{"formula": "Ni₅Al(101̄0) surface", "sg": "P6̄2m, No. 189", "case": "7.4 Å thin film", "xc": "HISS", "remark": "doubtful: it includes the strain energy of another functional's geometry", "surface energy [J/m²]": 1.3}
{"formula": "Ce₂Si₇(1 1 0) surface", "sg": "Cmmm, No. 65", "case": "22.8 Å thin film", "xc": "DFT (PBEsol)", "surface energy [J/m²]": 1.3}
{"formula": "MgPtGa₃(1 0 0) surface", "sg": "I4mm, No. 107", "case": "7.6 Å thin film", "xc": "MACE-MPA-0 (machine-learned potential)", "surface energy [J/m²]": 0.7}
{"formula": "TaMo(1 1 0) surface", "sg": "I4/mmm, No. 139", "case": "11.2 Å thin film", "xc": "EAM (force field)", "surface energy [J/m²]": 2.5}
{"formula": "ScNb₂Si₂(1 0 0) surface", "sg": "P4/mbm, No. 127", "case": "10.3 Å thin film", "xc": "r²SCAN+D3(BJ)-ATM", "surface energy [J/m²]": 2.9}
{"formula": "Ba3Ge4", "sg": "Immm", "case": "(100) surface, 6.4 Å film", "xc": "r2SCAN meta-GGA", "surface energy [J/m²]": 0.5}
{"formula": "Sc₃Ir₂Cu(1 1 0) surface", "sg": "P4/mmm, No. 123", "case": "8.9 Å thin film", "xc": "PET-OMAD-S (machine-learned potential)", "surface energy [J/m²]": 1.6}
{"formula": "Ta₄Al₅(1 1 0) surface", "sg": "I4/mmm, No. 139", "case": "12.5 Å thin film", "xc": "LDA (VWN)", "remark": "doubtful: it includes the strain energy of another functional's geometry", "surface energy [J/m²]": 2.7}
{"formula": "nickel tungstate(0 1 0) surface", "sg": "P2₁/c, No. 14", "case": "4.7 Å thin film", "xc": "r2SCAN meta-GGA", "surface energy [J/m²]": 0.7}
{"formula": "Hf₂CN(1 0 1) surface", "sg": "I4₁/amd, No. 141", "case": "8.1 Å thin film", "xc": "HSE06 hybrid DFT", "remark": "doubtful: it includes the strain energy of another functional's geometry", "surface energy [J/m²]": 2.4}
{"formula": "TiAuAl", "sg": "I4mm", "case": "(100) surface, 8.8 Å film", "xc": "DFT (PBEsol)", "surface energy [J/m²]": 1.9}
{"formula": "ScAl₅N₆(101̄0) surface", "sg": "P31m, No. 157", "case": "14.3 Å thin film", "xc": "DFT-LDA", "remark": "doubtful: it includes the strain energy of another functional's geometry", "surface energy [J/m²]": 2.6}